Calculated properties

| Formula | System | Method | Remark | (+2/+1) charge transition level above the VBM of amorphous InGa3Zn2O8 [eV] | (+2/+1) charge transition level below the CBM of amorphous InGa3Zn2O8 [eV] | (+2/+1) charge transition level above the VBM of amorphous HfO2 [eV] | (+2/+1) charge transition level below the CBM of amorphous HfO2 [eV] | (+2/0) charge transition level above the VBM of amorphous InGa3Zn2O8 [eV] | (+2/0) charge transition level below the CBM of amorphous InGa3Zn2O8 [eV] |
|---|---|---|---|---|---|---|---|---|---|
| V_O near the a-HfO2/a-InGa3Zn2O8 interface | 0.9 Å into the amorphous HfO2 from interface 2, at a site bonded to 2 Hf + 1 Zn | HSE06 | one site in one model; one charge is only metastable; not converged with the cell's size; a lower structure may be missing; this method missed its lab check | 3.74 | -0.88 | 3.67 | 1.89 | 3.32 | -0.46 |